Computed values

[r2SCAN] V2Ni (Fmmm): absorption of a small sphere in water (400 to 700 nm) = 11 μm²/μm³, absorption of a small sphere in water (700 to 1350 nm) = 3.3 μm²/μm³
[r2SCAN] Sc2Zr5In (Amm2): colour CIELAB (L*) = 79, colour CIELAB (a*) = 1, colour CIELAB (b*) = 0.00, colour CIELAB (C*) = 1
[r²SCAN+rVV10] Ba4GaI2Br (P2/m): nearest neighbours (Ba–Ga) = 3.26 Å, nearest neighbours (Ba–Br) = 3.37 Å, nearest neighbours (Ba–I) = 3.55 Å
[r2SCAN] Rb2RuTe3O12 (R-3m): net moment = 0.00 μB/atom
[r2SCAN] Na2Ca2ReO6 (C2/m): electron mass (along a) = 2.8 m_e, electron mass (along b) = 5.0 m_e, electron mass (normal to the ab plane) = 41 m_e
[r²SCAN+rVV10] CsPdS (C2/m): colour CIELAB (L*) = 54, colour CIELAB (a*) = 19, colour CIELAB (b*) = 15, colour CIELAB (C*) = 24
[r2SCAN] Sr3Pd3Si (C2/m): field gradient Vzz (Si) = 1.92 ×10²¹ V/m², field gradient's asymmetry (Si) = 0.81
[r2SCAN] Ba4Ir3O10 (Cmce): bulk over shear modulus = 2.25, longitudinal sound speed = 4.53 km/s, transverse sound speed = 2.39 km/s, mean sound speed = 2.68 km/s, Debye temperature = 323 K, minimum lattice thermal conductivity = 0.85 W/(m K)
[r²SCAN+rVV10] Y2OTe2 (Ibam): nearest neighbours (Y–O) = 2.29 Å, nearest neighbours (Y–Te) = 3.06 Å
[r²SCAN+rVV10] BaAuScTe3 (P21/m): shear modulus = 16.6 GPa, Young's modulus = 43.6 GPa, Poisson ratio = 0.31, density = 6.89 g/cm³, hydrostatic bulk modulus = 35.7 GPa, universal anisotropy index = 3.9
[r2SCAN] Ba2Fe3B5 (C2): mean Bader charge (Ba) = 1.14 e, mean Bader charge (Fe) = 0.32 e, mean Bader charge (B) = -0.64 e
[r2SCAN] TaVB (Pnma): plasma frequency = 3.45 eV, rms Fermi velocity = 3.12 ×10⁵ m/s, resistivity times mean free path = 14.0 ×10⁻¹⁶ Ω m², lowest plasma frequency = 2.81 eV, highest plasma frequency = 4.33 eV, resistivity times mean free path along best axis = 8.89 ×10⁻¹⁶ Ω m²
[r2SCAN] Ba6Ti5S15F (C222_1): distance to the next valence band of its spin = 0.00 eV
[r2SCAN] CaMg2Ga4 (C2/c): elastic constant (C11) = 128 GPa, elastic constant (C12) = 33.3 GPa, elastic constant (C13) = 27.7 GPa, elastic constant (C22) = 78.3 GPa, elastic constant (C23) = 33.4 GPa, elastic constant (C33) = 89.6 GPa
[r2SCAN] Sr2Mg4AlSn3 (P-4m2): states at the Fermi level per eV per atom of its element (Sr 4d) = 0.23, states at the Fermi level per eV per atom of its element (Al 3p) = 0.41, states at the Fermi level per eV per atom of its element (Sn 5s) = 0.022, states at the Fermi level per eV per atom of its element (Sn 5p) = 0.47
[HSE06] K2AcPaTe4 (P2/m): computed band gap = 0.00 eV
[r2SCAN] ordered LaIn0.5Al2.5 (Amm2): mean Bader charge (La) = 1.27 e, mean Bader charge (In) = -0.87 e, mean Bader charge (Al) = -0.34 e
[HSE06] AlAsO4 (Cmmm): computed least direct gap = 3.58 eV, computed band gap with spin-orbit coupling = 3.59 eV
[r2SCAN] Sc2PdAgGa4 (Amm2): reflectance (450 nm) = 51 %, reflectance (550 nm) = 54 %, reflectance (633 nm) = 56 %, reflectance (650 nm) = 56 %
[r2SCAN] FePd3Pt2 (P2_1/m): magnetisation = 0.66 T, spin polarisation at Fermi level = -45 %
[r²SCAN+rVV10] CaBi2Cu2O4Te2 (I4/mmm): mean Bader basin volume (Ca) = 11.2 Å³, mean Bader basin volume (Bi) = 22.3 Å³, mean Bader basin volume (Cu) = 13.7 Å³, mean Bader basin volume (O) = 14.2 Å³, mean Bader basin volume (Te) = 33.5 Å³
[r2SCAN] Li4BaB2N4 (P-1): volume = 11.5 Å³/atom
[r2SCAN] MoPd12In3 (P4/mmm): mean spins with what they induce (Mo) = 0.72 μB
[r2SCAN] Hf8Zn2C3N3 (P-3m1): states at the Fermi level = 0.29 per eV per atom